Calculated properties

1. Ag<sub>3</sub>SnSb (P2<sub>1</sub>/m, no. 11): r²SCAN plasma frequency 5.44 eV, rms Fermi velocity 8.36 ×10⁵ m/s, resistivity times mean free path 14.7 ×10⁻¹⁶ Ω m², lowest plasma frequency 4.89 eV, highest plasma frequency 5.98 eV, resistivity times mean free path along best axis 12.3 ×10⁻¹⁶ Ω m²
2. Fr2NaAcBr6 (Fm-3m): r²SCAN+rVV10 shifted to the HSE06 gap onset of direct absorption at 10 per μm 6.16 eV, direct absorption at 589 nm 0.00 per μm, efficiency of an ideal solar cell 0.5 μm thick by direct absorption 0.0 %